When a surface Hf atom (bonded to 5 O and N, and to O of the adsorbate; 1.2 Å below the adsorbate-free surface's top heavy atom) beside the adsorbed product of the step N-H* + MoO2Cl2 → N-MoO2Cl* + HCl on aminated m-HfO$_2$(001) with 3.8 bridging NH$_2$/nm² and 3.8 bridging OH/nm² (adsorption density 0.95 nm⁻²) is calculated with r²SCAN ΔSCF on r²SCAN+rVV10 geometries (remark: its lab check passed, but had no case like this; the surface is metastable, as it has a lower form; the product may have lower forms; less sure for a transition metal in a compound), the binding energy offset of the hafnium 4f7/2 photoemission peak from the substrate's own peak is -0.07 eV, the Hf 4f7/2 initial-state shift vs. the substrate line is -0.17 eV and the core-hole screening contribution to the Hf 4f7/2 BE shift relative to the substrate signal is 0.10 eV. When a V atom (in C6H14O3V; bonded to 3 O, and to Si of the surface) of the adsorbed product of the step Si-H* + VO(OiPr)3 → Si-VO(OiPr)2* + iPrOH on Si(100)-(2×1) with the dangling bond of every dimer atom saturated by one H (adsorption density 0.85 nm⁻²) is calculated with r²SCAN on r²SCAN+rVV10 geometries (remark: the product may have lower forms; less sure, as electrons probably drifted into a level that the hole pulls down), the final-state Bader charge of V, including the core-hole charge is 1.50 e and the ΔN$_{Bader}$ of the adsorbate (core-hole state minus ground state, overestimates charge transfer) is 0.69. We ran HSE06-D3(BJ)//r²SCAN+rVV10 on the reaction Si-O-H* + LaCp3 → Si-O-La(C5H5)2* + CpH (next cycle's ligand exchange; following O-H* + SiCl4 → O-SiCl3* + HCl and then O-SiCl3* + H2O → O-SiCl2(OH)* + HCl and then O-SiCl2(OH)* + H2O → O-SiCl(OH)2* + HCl and then O-SiCl(OH)2* + H2O → O-Si(OH)3* + HCl; the grafted Si is bonded to one O of the surface) on (101) surface of α-cristobalite SiO$_2$ with 4.9 Q³ silanols per nm² (lateral cell size 1.63 nm²) and found that its energy of the slab's lowest unoccupied state relative to the vacuum level after reaction and removal of any gas-phase product is -1.51 eV. We ran RPBE//r²SCAN+rVV10 on the reaction H2O(g) → OH* + H* (dissociative adsorption) at two atoms of one trimer (bare As and bare As) on clean (111)B surface of GaAs with 2×2 reconstruction (lateral cell area of 1.66 nm²) (remark: r2SCAN+rVV10 missed its lab check on barriers; other bonds change too) and found that its barrier for the reverse reaction is 0.44 eV. We ran r²SCAN+rVV10//rev-vdW-DF2 on the splitting of surface-bound H$_2$O$_2$ into 2 surface-bound OH fragments on iridium(111) with a pre-existing oxygen coverage of 9.7 atoms per nm² (lateral cell area: 1.03 nm²) (remark: the same calculation in rev-vdW-DF2 missed its lab check on clean surfaces' barriers; the layer rearranges into a higher form than its reference, and a lower one may exist; a structure isn't fully relaxed; the search may have missed a lower arrangement of the layer) and found that its E$_{TS}$ − E$_{IS}$, with the adsorbed reactant as initial state is 0.25 eV and its reverse activation barrier from the separately adsorbed products is 2.07 eV. We ran PBEsol (partly with r²SCAN force constants) + T-matrix and Boltzmann transport on C on Al's site in alpha-Al2O3 (space group R-3c) (charge -1, no free-carrier scattering, 1e20 defects/cm³, averaged over directions) (remark: the same calculation in r2SCAN missed its lab check on dopants that give free carriers; the defect's scattering is probably a little low) and found that its lattice thermal conductivity reduction at 300 K is 23 % and its thermal resistivity increment ΔW (300 K) is 8.4 m K/kW. We ran HSE06 on r²SCAN geometries on an O atom (bonded to 2 In and 1 Zn; 2.69 Å from the defect) at an O vacancy (charge 0; the missing O was bonded to 3 In and 1 Zn; nearest metals In at 1.8 Å, In at 2.0 Å, Zn at 2.5 Å, In at 2.7 Å and In at 3.5 Å) in amorphous In-Zn-O with In:Zn = 1:3 (remark: such values missed their lab check; a learned potential made the glass; it may ionize in a larger cell) and found that its oxygen-17 quadrupolar coupling C_Q is -2.80 MHz. We ran B2GP-PLYP-D3(BJ)//ωB97X-D3(BJ) on the gas-phase dissociative ionization e⁻ + B(iPr)3 → B(iPr)2⁺ + iPr + 2 e⁻ (remark: not checked against measurements) and found that its thermodynamic threshold (T = 0 K) is 9.66 eV. We ran ωB97M-V//r²SCAN+rVV10 on NF$_3$ on the GaN(0001) surface with 3/4 ML OH and 1/4 ML H$_2$O on the top Ga atoms (0.95 intact molecules per nm²) (remark: not checked against measurements; the slab has an unscreened polarization field; the surface is metastable, as it has a lower form; at best metastable, as a reacted form is lower in r2SCAN+rVV10) and found that its E$_{ad}$ (negative values indicate attraction to the surface) is -0.21 eV. When the band of the twist of CH2 bonded to C and three Mo (mixed with the twist of CH2 bonded to C and two Mo; one mode per cell) at the reacting site after the step Et* → CH2=CH2* + H* (earlier: Et is adsorbed alone) on adsorbate-free Mo(110) (A$_{cell}$ = 1.1 nm²) is calculated with r²SCAN+rVV10 (remark: the product may have lower forms), the fraction of the band's vibrational character from the assigned motion is 43 %. We ran r²SCAN+rVV10 on a 4-atom iron cluster supported on bare β-Si$_3$N$_4$(0001) (most stable cluster geometry obtained, surface reaction not included) (remark: this method missed its lab check; an atom lies within the surface; the surface is metastable, as it has a lower form) and found that its E$_b$/n relative to isolated adatoms (positive = attractive) is -0.17 eV, its energy per atom above the bulk-metal reference is 0.22 eV, its binding energy per atom relative to free atoms (positive = bound) is 4.66 eV and its E_2 + E_2 − E$_N$ (adsorbed clusters, N the total number of atoms) is 0.45 eV. When an O atom (bonded to 2 Ga and 1 Zn at 1.83 to 1.89 Å) in amorphous Ga-Zn-O with Ga:Zn = 1:2 (quenched sample no. 3, free of defects) is calculated with LAK on r²SCAN geometries (remark: such values missed their lab check; a learned potential made the glass), the oxygen-17 quadrupolar coupling C_Q is 5.52 MHz.